Compound; Space group; Case; measured; Method; Remark; Result
C2H6Hg2O6S2; C2/c, monoclinic; external pressure of 3 GPa; -; LDA; doubtful; hole mass (harmonic mean over directions) 1.145 m_e
SnTl2F2Cl4; C2/m, monoclinic; (001) biaxial strain, ε = -2%; -; HSE06+BSE; -; "binding energy of the lowest direct exciton 0.887 eV; refractive index at 589 nm with excitons 2.153"
CuMg2Sr; Cmcm, orthorhombic; -; -; r2SCAN; doubtful: the k-mesh, or the interpolation on it, may be too coarse; density of states within about 0.2 eV of the Fermi level 0.517 states/eV per atom
VLiTe2; P-6m2, hexagonal; -; -; PBEsol; -; "density of states within about 0.4 eV of the Fermi level 0.591 states/eV per atom; energy relative to the P63/mmc order 108.7 meV/atom"
LaPd4Al3; C2/m; +1% biaxial strain in the (0001) plane; -; r2SCAN; -; "lattice constant a 7.501 Å; lattice constant b 4.331 Å; lattice constant c 9.151 Å; density 7.497 g/cm³; mean distance to the nearest neighbour 2.623 Å; shortest distance from La to its first shell of neighbours 3.161 Å"
PbTiGe2O7; C2; -; -; HSE06; -; "density 5.971 g/cm³; mean distance to the nearest neighbour 1.812 Å; lattice constant a 7.078 Å; lattice constant b 8.526 Å; lattice constant c 4.784 Å; β of the conventional cell 99.23 °"
Pt4Co3Fe8Mn; P4mm, tetragonal; -; -; PBEsol; -; volume 12 Å³/atom
niobium disulphide (NbS2); P-6m2, hexagonal; +1.5% [11-20]/[1-100] shear strain; -; rev-vdW-DF2; -; "density of states within about 0.4 eV of the Fermi level 0.709 states/eV per atom; energy relative to the unstrained cell 0.775 meV/atom; shear stress 0.873 GPa"
NbCo2Si; Fm-3m; -; -; MACE-MPA-0 (machine-learned potential); without LO-TO splitting; highest zone-center phonon frequency 285 cm-1
La2Fe2CoPtB4; C222; +0.75% uniaxial strain along [001]; -; HSE06; -; "density of states within about 0.2 eV of the Fermi level 0.271 states/eV per atom; energy relative to the unstrained cell 0.801 meV/atom; uniaxial stress, positive in tension 2.396 GPa"
GaYCO; R-3m, rhombohedral; -; -; SevenNet-0 (machine-learned potential); -; formation energy -1.3 eV/atom
ruthenium monophosphide (RuP); Immm, orthorhombic; -; -; PET-MAD-S 1.6 (machine-learned potential); -; "shear modulus (Hill average) 41.81 GPa; Young's modulus (Hill average) 118.2 GPa; Poisson's ratio (Hill average) 0.414; longitudinal speed of sound in a polycrystal 5.897 km/s; transverse speed of sound in a polycrystal 2.261 km/s; elastic Debye temperature 321.4 K"
MgCuZn2O4; I-42m; -; -; MACE-MPA-0 (machine-learned potential); -; bulk modulus 113 GPa
Ba5P2OSe; P4/mmm, tetragonal; -; -; r2SCAN; -; formation energy -1.8 eV/atom
BiKSTe; R3m, rhombohedral; R3m ordered phase, 33% dissimilar pairs; -; HSE06; -; "lattice constant a 4.323 Å; lattice constant c 23.64 Å; density 5.308 g/cm³; mean distance to the nearest neighbour 3.023 Å"
Cs5AuO2Te; P4/mmm; -1.5% uniaxial strain along [001]; -; PBEsol; doubtful; hole mass (harmonic mean over directions) 1.634 m_e
Nb3Se4; P63/m, hexagonal; -; -; PBEsol; -; bulk modulus 85 GPa
Cd6MgS7; R3m, rhombohedral; -; -; PBEsol; -; formation energy -0.7 eV/atom
AlRu7; Fm-3m, cubic; at the lattice parameters of Co7Al; -; PBEsol; -; "mean distance to the nearest neighbour 2.475 Å; mean distance from the Ru site to its 12 nearest neighbours 2.475 Å"
Pt3Fe2Mo; P4/mmm, tetragonal; (001) biaxial strain, ε = -0.8%; -; PBEsol; -; "lattice constant a 2.680 Å; lattice constant c 11.53 Å; density 15.90 g/cm³; mean distance to the nearest neighbour 2.665 Å; shortest distance from Fe to its first shell of neighbours 2.651 Å; longest distance from Fe to its first shell of neighbours 2.686 Å"
K2NiF4-type strontium orthotitanate; -; (001) biaxial strain, ε = +1.5%; unstrained Sr2TiO4 (I4/mmm): static permittivity 37 (ceramic, microwave frequency); PBEsol; doubtful; static dielectric constant 248
AlSBr; P3m1, trigonal; -; -; GW (G₀W₀@r2SCAN); -; theoretical smallest direct gap 4.824 eV
C16H30Si2; P-1; at 2 GPa; -; r2SCAN+D3(BJ); -; theoretical band gap 3.7 eV
Al5NiCo2; I4mm, tetragonal; uniaxial ε_[100] = +2.4%, ε⊥ = 0; -; r2SCAN; -; "mean distance to the nearest neighbour 2.481 Å; shortest distance from Co to its first shell of neighbours 2.444 Å; longest distance from Co to its first shell of neighbours 3.112 Å"
TaYGe; P4/nmm, tetragonal; -; -; MACE-MPA-0 (machine-learned potential); -; formation energy -0.6 eV/atom
C6H4ClN3; P-1, triclinic; external pressure of 0.5 GPa; -; r2SCAN+D3(BJ); -; theoretical smallest direct gap 2.989 eV
AuNi4Ti; F-43m, cubic; external pressure of 10 GPa; -; WC; -; density of states within about 0.2 eV of the Fermi level 0.622 states/eV per atom
AuSi4Sb2; C2/m, monoclinic; -; -; HSE06; -; theoretical band gap 0.0 eV
YLi3As2; P-3m1, trigonal; at the lattice parameters of Li3AcAs2; -; r2SCAN; -; mean electron effective mass 0.42 m_e
Au3InBi; P3m1; +3% biaxial strain in the (0001) plane; -; OFR2; -; volume 23 Å³/atom
Ni3Pd3Pt2; Pmmm, orthorhombic; -; -; HSE06; -; net magnetic moment 0.6 μB/atom
SnHgSeTe; Amm2, orthorhombic; -; -; LDA; -; density of states within about 0.2 eV of the Fermi level 0.389 states/eV per atom